triclinic Sr₂CrN₃ [P1̄, No. 2], oxygen replacing nitrogen, Wyckoff position 2i (0.4, 0.84, 0.91) / r2SCAN with HSE06 band edges / emission width at 300 K (hole capture at charge 0) 0.45 eV
CaGa2O4 [Pna21], Mg on Ga's site, site 4a at 0.15 0.24 0.35 / r2SCAN with HSE06 band edges / emission width at 300 K (electron capture at charge 0) 0.78 eV
orthorhombic CsHoCdTe₃ [Cmcm, No. 63], antisite cadmium on the holmium sublattice / r2SCAN+rVV10 with HSE06 band edges (remark: further charges may be stable) / emission width at 300 K (electron capture at charge 0) 0.45 eV
tetragonal BaAl₂Te₄ [P4/nbm, No. 125], antisite aluminum on the tellurium sublattice / r2SCAN+rVV10 with HSE06 band edges (remark: further charges may be stable) / emission width at 300 K (hole capture at charge 0) 0.42 eV
hexagonal Y2O2S [P-3m1], S vacancy / r2SCAN with HSE06 band edges (remark: further charges may be stable) / emission width at 300 K (hole capture at charge +1) 0.52 eV
tetragonal MgAl₂SiN₄ [I4̄2m, No. 121], beryllium replacing aluminum / r2SCAN with HSE06 band edges (remark: further charges may be stable) / emission width at 300 K (electron capture at charge 0) 0.61 eV
cubic Ca₃In₂Si₃O₁₂ [Ia3̄d, No. 230], indium-site vacancy / r2SCAN with HSE06 band edges / emission width at 300 K (electron capture at charge -2) 0.78 eV
zinc-blende GaAs, platinum replacing gallium / DD-RSH-CAM / emission width at 300 K (hole capture at charge -1) 0.25 eV
orthorhombic SrZrO₃ [Pnma, No. 62], nitrogen replacing oxygen, 8d site (0.21, 0.54, 0.71) / HSE06 (remark: further charges may be stable) / emission width at 300 K (electron capture at charge 0) 0.68 eV
Suzuki-type Na₆CdCl₈, lithium replacing cadmium / r2SCAN with HSE06 band edges / emission width at 300 K (electron capture at charge 0) 0.73 eV
SrZnO2 [Pnma], O vacancy, site 4c at 0.05 0.25 0.74 / DD-RSH-CAM (remark: further charges may be stable) / emission width at 300 K (hole capture at charge +1) 0.65 eV
rhombohedral KErO₂ [R3̄m, No. 166], oxygen-site vacancy / r2SCAN with HSE06 band edges (remark: further charges may be stable) / emission width at 300 K (electron capture at charge +2) 0.57 eV
orthorhombic Si₂(CN₂)N₂ [Aea2, No. 41], tin replacing carbon / DD-RSH-CAM / emission width at 300 K (electron capture at charge 0) 0.80 eV
Li8TaNb7O24 [R3], O vacancy, site 9b at 0.02 0.67 0.22 / DD-RSH-CAM (remark: further charges may be stable) / emission width at 300 K (hole capture at charge +1) 0.78 eV
rhombohedral ZnInGaO₄ [R3m, No. 160], vanadium replacing gallium / r2SCAN with HSE06 band edges / emission width at 300 K (hole capture at charge +1) 0.60 eV
diamond (C), nitrogen in an interstitial position / r2SCAN with HSE06 band edges / emission width at 300 K (hole capture at charge -1) 0.24 eV
GaPSeS3 [P1], Mg on Ga's site / r2SCAN with HSE06 band edges (remark: further charges may be stable) / emission width at 300 K (electron capture at charge 0) 0.39 eV
tetragonal scheelite BiVO4 [I41/a], Ce on Bi's site / r2SCAN with HSE06 band edges / emission width at 300 K (hole capture at charge 0) 0.51 eV
rhombohedral ordered LiTa₀.₇₅Nb₀.₂₅O₃ [R3, No. 146], lithium-site vacancy, at (0, 0, 0.5), Wyckoff 3a / r2SCAN with HSE06 band edges / emission width at 300 K (electron capture at charge 0) 0.72 eV
LiBeN [P21/c], Li on Be's site / r2SCAN with HSE06 band edges / emission width at 300 K (electron capture at charge 0) 0.60 eV
CaCN2 [R-3m], interstitial Cu / r2SCAN with HSE06 band edges (remark: further charges may be stable) / emission width at 300 K (hole capture at charge -1) 0.73 eV
orthorhombic Ti₃SnO₈ [Immm, No. 71], oxygen-site vacancy, Wyckoff position 4i (0, 0, 0.31) / r2SCAN with HSE06 band edges (remark: further charges may be stable; By its imaginary polar vibration the perfect crystal would distort at 0 K, and these numbers are for the undistorted form) / emission width at 300 K (hole capture at charge +1) 0.52 eV
rhombohedral perovskite BiAlO₃, lead replacing bismuth / r2SCAN with HSE06 band edges (remark: further charges may be stable) / emission width at 300 K (electron capture at charge 0) 0.58 eV
hexagonal ZnS, phosphorus replacing sulfur / HSE06 / emission width at 300 K (electron capture at charge 0) 0.37 eV
sodalite-type Ca₄Al₆O₁₃, nitrogen replacing oxygen, 24g (0.14, 0.14, 0.41) / r2SCAN with HSE06 band edges / emission width at 300 K (hole capture at charge -1) 0.75 eV
cristobalite-type BPO4 [I-4], Ge on B's site / r2SCAN with HSE06 band edges (remark: further charges may be stable) / emission width at 300 K (hole capture at charge 0) 1.00 eV
γ-TeO₂ [P2₁2₁2₁, No. 19], chlorine replacing oxygen, at (0.17, 0.25, 0.22), Wyckoff 4a / r2SCAN with HSE06 band edges / emission width at 300 K (hole capture at charge 0) 0.60 eV
tetragonal perovskite BaTiO₃, oxygen-site vacancy, crystallographic site 1b, atomic coordinates (0.5, 0.5, 0.04) / HSE06 (remark: further charges may be stable; By its imaginary polar vibration the perfect crystal would distort at 0 K, and these numbers are for the undistorted form) / emission width at 300 K (hole capture at charge +1) 0.64 eV
SrLaGaO4 [I4mm], Sr on La's site / r2SCAN with HSE06 band edges / emission width at 300 K (electron capture at charge 0) 0.62 eV
orthorhombic Ga₂AlN₃ [Imm2, No. 44], gadolinium replacing gallium / r2SCAN with HSE06 band edges / emission width at 300 K (electron capture at charge +1) 0.48 eV
wolframite-type MgWO₄, iron replacing magnesium / r2SCAN with HSE06 band edges (remark: further charges may be stable) / emission width at 300 K (hole capture at charge 0) 0.57 eV
tetragonal LiAg₂PS₄ [I4̄2m, No. 121], chlorine replacing sulfur / r2SCAN with HSE06 band edges / emission width at 300 K (electron capture at charge 0) 0.53 eV